Calculated properties

We ran r2SCAN on the (101) surface of Fe8Pt (I4/mmm) and found that its γ_surf is 2.4 J/m².
We ran r2SCAN on the (221) Nb3Ir surface (Pm-3n) and found that its γ_surf is 2.9 J/m².
We ran r2SCAN on the (30-31) hexagonal cesium magnesium chloride surface and found that its γ_surf is 0.2 J/m².
We ran r2SCAN on the (02-21) ErMg3Ni8 surface (R3m) (without spin polarization) and found that its γ_surf is 1.9 J/m².
When the (210) Li2MgSi surface (P-43m) is calculated with r2SCAN, the γ_surf is 0.9 J/m².
When the (210) cubic perovskite strontium metasilicate surface is calculated with r2SCAN, the γ_surf is 0.6 J/m².
We ran r2SCAN on the (010) surface of CoAlSi (P21/m) (no spin) and found that its γ_surf is 1.7 J/m².
When the (310) Ti3SnO surface (Pm-3m) is calculated with r2SCAN, the γ_surf is 1.4 J/m².